Simulation summary

At the r²SCAN+rVV10 level, I4/mmm MoSi2(001) on Pm-3m KZnF3(100) shows a shortest distance across the interface of 1.68 Å and a potential step due to the interface dipole of 0.119 eV.